First-principles data

[WC] Hf3 Se8 Ti1, two-dimensional structure: electron affinity (EA) = 5.34 eV
[DFT (r2SCAN)] SrPo (Fm-3m), (001) surface, 13.5 Å film: electron affinity (EA) = 2.44 eV
[DFT (r2SCAN)] K3NiO2 (P42/mnm), (100) surface, 9.0 Å film: electron affinity (EA) = 1.57 eV
[DFT-LDA] Be2 Mg1 Se3(0 1 0) (Cc, monoclinic), thickness t = 5.8 Å: electron affinity (EA) = 3.25 eV
[TM] As2 Ba1 Ca1 Zn1(1 1 0) (Cmc21, orthorhombic), thickness t = 12.5 Å: electron affinity (EA) = 1.89 eV
[WC] Hg5 S3 Se2(1 0 0) (C2, monoclinic), thickness t = 14.2 Å: electron affinity (EA) = 5.06 eV
[rVV10] Si2 Te1, two-dimensional structure: electron affinity (EA) = 4.03 eV
[DFT (r2SCAN)] In5 P3 Sb2(1 0 0) (C2, monoclinic), thickness t = 14.5 Å: electron affinity (EA) = 3.42 eV
[r2SCAN+rVV10] H4 K1 Mg1 Rb1(1 0 0) (I4mm, tetragonal), thickness t = 6.1 Å: electron affinity (EA) = 0.69 eV
[hybrid DFT (HSE06)] Ag2 La1 Li1 P2, (10-10) thin film, ~15 Å thick, indexed on the ordered crystal's axes, outermost Ag replaced by Au: electron affinity (EA) = 3.16 eV
[MS1] CsSrCl3 (P4/mbm), (100) surface, 15.5 Å film: electron affinity (EA) = 1.56 eV
[r2SCAN+rVV10] ZrSn2S4Se2 (C2/m), sheet, 2 layers: electron affinity (EA) = 5.70 eV
[DFT-LDA] Hf3 Pt1 S8, neutral missing S atom (site 2 of 4) in a sheet, 36-atom simulation cell: electron affinity (EA) = 5.11 eV
[vdW-DF3-opt2] LiCNS (Pnma), (010) surface, 5.4 Å film (remark: doubtful: the cells may differ in a second way, such as a distortion that only some of them made, so their differences needn't come from the stated change): electron affinity (EA) = 2.83 eV
[HSEsol] Cs2 F6 Pb1(11-20) (P-3m1, trigonal), thickness t = 9.6 Å: electron affinity (EA) = 3.98 eV
[DFT (r2SCAN)] Al2 O3(1 0 0) (Cmc21, orthorhombic), thickness t = 14.6 Å: electron affinity (EA) = 6.43 eV; vs lab value: Al2 O3 (phase not stated): electron affinity 1.92 eV
[DFT (r2SCAN)] Cs2 F6 Rb1 Sc1(1 1 0) (Fm-3m, cubic), thickness t = 6.6 Å: electron affinity (EA) = 0.93 eV
[HSEsol] F1 Tl1, (010) thin film, ca. 9 Å thick, outermost thallium exchanged for cesium: electron affinity (EA) = 0.59 eV
[DFT (r2SCAN)] As1 O2, Se incorporated on the O sublattice (site 1 of 3) in a sheet, 1/16 substitution (remark: doubtful): electron affinity (EA) = 4.15 eV
[DFT (r2SCAN)] F2 O3 Sr4(0 0 1) (C2/m, monoclinic), thickness t = 15.3 Å: electron affinity (EA) = 0.93 eV
[hybrid DFT (HSE06)] Cs3 K2 Rb1 Sb2(11-20) (P3m1, trigonal), thickness t = 15.4 Å: electron affinity (EA) = 2.01 eV
[DFT (PBEsol)] F6 La1 Na1 Rb2(1 0 0) (I4/m, tetragonal), thickness t = 6.3 Å: electron affinity (EA) = 1.50 eV
[r2SCAN+D3(BJ)-ATM] Ag1 Au1 K2 O4(0 1 0) (Amm2, orthorhombic), thickness t = 8.6 Å: electron affinity (EA) = 3.34 eV
[rev-vdW-DF2] BaAgSbSe3 (P21/m), (110) surface, 11.3 Å film: electron affinity (EA) = 3.30 eV
[DFT (r2SCAN)] Hg1 Pb2 S5 Sn2(0 1 0) (Cm, monoclinic), thickness t = 8.3 Å: electron affinity (EA) = 3.33 eV
[HISS] Ag1 Bi1 Cl6 Rb2(1 0 0) (I4/m, tetragonal), thickness t = 3.7 Å: electron affinity (EA) = 5.31 eV
[DFT (r2SCAN)] F6 Fe1 La1(0 0 1) (Fm-3m, cubic), thickness t = 12.8 Å: electron affinity (EA) = 5.56 eV
[DFT (PBEsol)] Ba5 P4(0 0 1) (Cmce, orthorhombic), thickness t = 16.7 Å (remark: doubtful: this method may have relaxed the cell to another structure than the given one): electron affinity (EA) = 1.25 eV
[DFT (r2SCAN)] Ag2 Ge1 Hg1 S2 Te2(1 1 0) (Fmm2, orthorhombic), thickness t = 9.0 Å (remark: doubtful: the cells may differ in a second way, such as a distortion that only some of them made, so their differences needn't come from the stated change): electron affinity (EA) = 4.08 eV
[HSE03] Ga1 Ni1 O3(1 0 0) (R-3, rhombohedral), thickness t = 8.2 Å: electron affinity (EA) = 7.24 eV
[DFT-LDA] SrZn2F6 (C2/m), (010) surface, 4.0 Å film: electron affinity (EA) = 2.85 eV
[DFT (r2SCAN)] Ge1 Mg1 Yb1(1 0 0) (Pnma, orthorhombic), thickness t = 14.4 Å (remark: 4f levels left out): electron affinity (EA) = 1.99 eV